First-principles data

Sc2TeS2 (Immm) / r²SCAN / net magnetic moment μ 0.00 Bohr magnetons per atom
MoTeSe (P-3m1) / r²SCAN+D4 / net magnetic moment μ 0.00 Bohr magnetons per atom